{"formula": "SnCo5Fe3Ta3", "sg": "Cm", "xc": "r2SCAN", "remark": "doubtful: it includes the strain energy of another functional's geometry", "energy of mixing from Ta3Fe8Sn and Ta3Co8Sn in the R3m structure [meV/atom]": 0.927}